| Crystal | Symmetry | System | Theory | Remark | Total magnetic moment per cell [μ_B] | Maximum site-projected spin moment [μ_B] |
|---|---|---|---|---|---|---|
| SnGe4SeTe4 | #8 | neutral V_Te center (site 4 of 4), 30-atom host supercell | optB88-vdW | - | 0.001 | 0.001 |
| ordered Hf0.75Ti0.25O2 | #121 | neutral H_i center, 24-atom host supercell | r²SCAN | doubtful | 0.180 | 0.392 |